DFT results

Compound, Space group, Case, Functional, Remark, Result
Re substituting for Ru in amorphous Ru72B28, -, mean over sites, RPBE on r2SCAN geometries, not checked against measurements; a learned potential made the glass, substitutional formation energy referenced to bulk Re and bulk Ru -0.12 eV
wurtzite ZnS with Ca on 41.7% of the cation sites, -, "stress-free, one quasi-random Zn28Ca20S48 cell, single domain", DFT-LDA, not checked against measurements, elastic modulus C11 56 GPa; elastic modulus C12 40 GPa; elastic modulus C13 38 GPa; elastic modulus C33 56 GPa; elastic modulus C44 17 GPa
an N vacancy with added F near the interface of Si3N4 on the polar faces of GaN, -, "1.2 Å into the amorphous Si3N4 from interface 1, the Ga face, (0001), of GaN against Si3N4", HSE06 hybrid DFT, one site in one model; not checked against measurements, "passivation energy referenced to molecular F2 (negative = exothermic, EF at mid-gap of GaN) -4.73 eV; passivation reaction energy (negative if exothermic) from HF, releasing 1/2 H2, Fermi level at mid-gap of GaN -1.82 eV"
aluminum substituted for iridium at the coincidence interface of IrAl(110) and oxygen-terminated alpha-quartz SiO2(0001), -, "one antisite atom per 1.27 nm², matched at 10:6 surface cells, rotated by 0°, SiO2 strained by 1.4% and -0.6%", RPBE, "the same calculation in r2SCAN missed its lab check; an idealized interface, with no sites tried inside the SiO2; the partner has distorted; the conductor would break within itself first; the fracture surfaces are metastable; the bare oxygen-rich face may have a lower form", "change in work of separation per antisite atom from the Rice–Wang model, antisite on the IrAl fracture surface, negative for embrittlement 0.70 eV"
reaction CoCp2* → Co(Cp)* + (Cp)* on Co/Si-terminated CoSi(100) precovered with 20.5 Co per nm², -, 1.56 nm² cell, r2SCAN+rVV10//rev-vdW-DF2, "the same calculation in rev-vdW-DF2 missed its lab check on clean surfaces' barriers; the energy of spin polarization is rev-vdW-DF2's; it may split as it lands; the path may rise further; only an estimate, as no saddle converged; the slab's lower magnetic state isn't used; may be off by tenths of an eV, from the treatment of spin", energy barrier for the surface reaction from the adsorbed initial state 0.71 eV
amorphous In-Ga mixed oxide with a molar In-to-Ga ratio of 1:2, -, "H atom (of a hydroxyl; nearest O at 0.999 and 1.55 Å; its O has Ga at 1.86 Å (which has 4 O), Ga at 1.90 Å (4 O)) at interstitial H (charge -1; as a hydroxyl; nearest metals Ga at 2.4 Å, Ga at 2.5 Å, Ga at 2.5 Å, In at 2.9 Å and Ga at 3.2 Å)", HSE06 on r2SCAN geometries, "such values missed their lab check, which had only other elements; a learned potential made the glass; metals trap two of the electrons, and in HSE06 such forms are almost never as stable as charge +1", ²H QCC (C_Q) 0.192 MHz; EFG asymmetry parameter η 0.05
"Te-doped GaP (F-43m, 7.7×10²⁰ cm⁻³, 3.12% of P sites substituted)", -, "periodic array of neutral dopants, at the undoped r2SCAN lattice, no spin-orbit coupling", TASK on r2SCAN geometries, the same calculation in HSE06 missed its lab check, "computed ΔEg (undoped host, same electron density, jellium background) -0.023 eV"
"Si(111), with one OH on each top Si atom", -, "band of the O-H stretch of OH bonded to Si (one mode per cell) at the reacting site after the step O-H* + MoO2Cl2 → O-MoO2Cl* + HCl, 1.2 nm² cell", r2SCAN+rVV10, an idealized termination; the product may have lower forms, harmonic vibrational frequency 3753 cm-1; Morse estimate of the anharmonic vibrational wave number 3563 cm-1; harmonic frequency with H replaced by D 2732 cm-1
"first transition structure for H3O⁺-assisted scission of the Si-N bond of Si(CH2SiH3)(OH)2-NHSiH3, a molecular model of SiCN, by H3PO4 in water", -, "3 further explicit waters, etchant at 1 mol/L, its parts already together, associative path; at this point: Si-O forms", B3LYP-D4/C-PCM, -, Si–N distance to the leaving group 1.869 Å; imaginary frequency (absolute value) 46 cm-1; d(Si–O) of the forming bond 2.606 Å; angle between the forming bond and the leaving-group bond 170 degrees
amorphous In-Zn mixed oxide with a molar In-to-Zn ratio of 1:2, -, hydroxyl's O at interstitial H (charge +1), r2SCAN with a full core hole, such values missed their lab check; a learned potential made the glass; some sites aren't minima in HSE06; some sites include a lasting rearrangement of the glass, "site-averaged oxygen K-edge X-ray absorption centroid shift (9 sites bonded to 1 indium and 2 zinc atoms, each referenced to the same atom without the defect) 0.95 eV; site-matched ΔEc of the O K edge relative to the pristine host, averaged over 6 sites bonded to 3 Zn 1.07 eV"
beta-Ga2O3, C2/m, "Br on O's site, on the O site with 3 Ga neighbours at a mean 1.91 Å, net spin 1 μB at charge +2 and 0 μB at charge +1", DD-r2SCAN, one charge is never the lowest (negative U); such values missed their lab check, "Eem for electron capture at q = +2 (vertical, if radiative) 3.16 eV"
amorphous In-Zn mixed oxide with a molar In-to-Zn ratio of 2:1, -, "Zn atom (bonded to 5 O at 2.03 to 2.25 Å) (the lower in coupling of 2 such), defect-free, quenched sample 5", r2SCAN meta-GGA, such values missed their lab check; a learned potential made the glass, ⁶⁷Zn NMR quadrupolar coupling parameter C_Q 14.8 MHz; EFG asymmetry parameter η 0.64